{"compound": "orthorhombic AgAlSnSe4", "space_group": "Imma, No. 74", "system": "Br_Se center (next to 1 Ag, 2 Al and 1 Sn), 1 out of 16", "method": "WC", "remark": "doubtful: it includes the strain energy of another functional's geometry", "substitution energy [eV]": -0.42}
{"compound": "NiGaAlO4", "space_group": "Imma", "system": "neutral O vacancy (next to 1 Al, 1 Ga and 2 Ni), 28-atom cell", "method": "PBEsol+DMFT", "remark": "not the ground state", "largest lasting moment of a d shell in the paramagnet [μB]": 1.863, "largest instantaneous moment of a d shell [μB]": 1.899}
{"compound": "hexagonal TaSn2", "space_group": "P6_222, No. 180", "system": "(11-20) slab, 3.6 Å thick film", "method": "PBEsol", "theoretical band gap [eV]": 0.00}
{"compound": "CsBC4N4", "space_group": "C2/c", "system": "neutral C vacancy, 40-atom cell", "method": "LDA", "theoretical widest gap near the Fermi level [eV]": 2.476, "theoretical gap between filled and empty levels [eV]": 2.476}
{"compound": "tetragonal TaPd9Zn2", "space_group": "P4/mmm, No. 123", "system": "V_Zn^{0} center, 48-atom cell, μi = μi(pure element)", "method": "SevenNet-0 (machine-learned potential)", "formation energy [eV]": 2.21}
{"compound": "orthorhombic Y4ZnGa3", "space_group": "Imm2, No. 44", "system": "(100) slab, 4.0 Å thick film", "method": "r²SCAN+rVV10", "density of states within about 0.2 eV of the Fermi level [states/eV per atom]": 0.940}
{"compound": "tetragonal LaRhGa4Si2", "space_group": "P4/mmm, No. 123", "method": "PBEsol", "elastic constant C33 [GPa]": 149.5, "elastic constant C44 [GPa]": 55.81, "Poisson's ratio (Hill average)": 0.336, "longitudinal speed of sound in a polycrystal [km/s]": 4.781, "transverse speed of sound in a polycrystal [km/s]": 2.379, "elastic Debye temperature [K]": 303.6}
{"compound": "ScPd2Zn3", "space_group": "P6/mmm", "method": "HSE06", "density of states within about 0.4 eV of the Fermi level [states/eV per atom]": 0.453}
{"compound": "Pb2PdCl6", "space_group": "P21/c", "system": "(001) surface, 4.0 Å film", "method": "PBEsol", "surface energy [J/m2]": 0.11}
{"compound": "monoclinic Ca2LaYAl4Si4", "space_group": "C2/m, No. 12", "method": "HSE06", "longitudinal speed of sound in a polycrystal [km/s]": 6.415, "transverse speed of sound in a polycrystal [km/s]": 3.919, "elastic Debye temperature [K]": 460.6}
{"compound": "trigonal magnesium orthosilicate", "space_group": "P-3m1, No. 164", "system": "As_Si center, 1 out of 6", "method": "r2SCAN", "substitution energy [eV]": 6.79}
{"compound": "tetragonal Ta4WCr", "space_group": "P4/mmm, No. 123", "system": "W_Cr^{0} center, 24-atom cell, μi = μi(pure element)", "method": "PET-OMat-S (machine-learned potential)", "formation energy [eV]": -0.11}
{"compound": "Bi2O2BrI", "space_group": "P4mm", "system": "sheet, 2 layers", "method": "HSE06+D3(BJ)", "remark": "doubtful", "ionization potential [eV]": 7.12}
{"compound": "monoclinic Pt5Sn", "space_group": "C2/m, No. 12", "system": "(100) slab, 4.2 Å thick film", "method": "r2SCAN", "density of states within about 0.2 eV of the Fermi level [states/eV per atom]": 1.405}
{"compound": "tetragonal copper aluminate", "space_group": "I4_1/amd, No. 141", "system": "Cd_Cu center, 1 out of 4", "method": "r2SCAN", "remark": "doubtful: the cells may differ in a second way, such as a distortion that only some of them made, so their differences needn't come from the stated change", "substitution energy [eV]": -1.56}
{"compound": "tetragonal CeMo2CSi2", "space_group": "P4/mmm, No. 123", "system": "Al_Si center, 1 out of 8", "method": "r2SCAN", "lattice constant a [Å]": 4.218, "lattice constant c [Å]": 5.365, "mean distance from the doped site to its 5 nearest neighbours [Å]": 2.587, "change in volume per atom [%]": 0.858}
{"compound": "monoclinic Cd2Hg2Zn3Te7", "space_group": "Cm, No. 8", "system": "Bi_Te center (site 2 of 7), 1 out of 21", "method": "r²SCAN+D3(BJ)", "remark": "doubtful: the moment doesn't fit the electron count, so bands are partly filled on this k-mesh", "net spin moment of the cell [μB]": 0.550, "largest spin moment on one atom [μB]": 0.111}
{"compound": "Pt3PdTe8", "space_group": "C2/m", "system": "S substituting for Te (site 1 of 3), 1 in 24", "method": "PBEsol", "density of states within about 0.4 eV of the Fermi level [states/eV per atom]": 0.404}
{"compound": "Cs2AlF5", "space_group": "P4/mmm", "system": "Si substituting for Al, 1 in 4", "method": "HSE06", "remark": "doubtful: the moment doesn't fit the electron count, so bands are partly filled on this k-mesh", "theoretical widest gap near the Fermi level [eV]": 7.144, "theoretical gap between filled and empty levels [eV]": 0.000, "net spin moment of the cell [μB]": 0.749, "largest spin moment on one atom [μB]": 0.005}
{"compound": "clinopyroxene CaZnGe2O6", "system": "Ga_Ge center, 1 out of 8", "method": "PBEsol", "net spin moment of the cell [μB]": 1, "largest spin moment on one atom [μB]": 0.197}
{"compound": "Heusler Co2MnGa", "system": "cobalt-site vanadium, 1 out of 16", "method": "r2SCAN", "remark": "doubtful", "lattice constant a [Å]": 5.707, "mean distance from the doped site to its 8 nearest neighbours [Å]": 2.526, "change in volume per atom [%]": 1.581}
{"compound": "orthorhombic Ga4NAs3", "space_group": "Amm2, No. 38", "system": "V_As^{0} center (site 2 of 2), 32-site supercell", "method": "LDA", "density of states within about 0.4 eV of the Fermi level [states/eV per atom]": 0.110}
{"compound": "monoclinic ZrAg5", "space_group": "C2/m, No. 12", "system": "Au_Ag center (next to 12 Ag), 1 out of 30", "method": "PBEsol", "density of states within about 0.4 eV of the Fermi level [states/eV per atom]": 0.439}
{"compound": "monoclinic TaMoReS6", "space_group": "Cm, No. 8", "method": "LDA", "hole mass (harmonic mean over directions) [m_e]": 0.976}